{"formula": "Pb4HfZrSn2O12", "sg": "Amm2", "xc": "AM05", "remark": "doubtful: it includes the strain energy of another functional's geometry", "mixing energy relative to Pb2ZrSnO6 and Pb2HfSnO6 in the Pmm2 structure [meV atom⁻¹]": 0.161}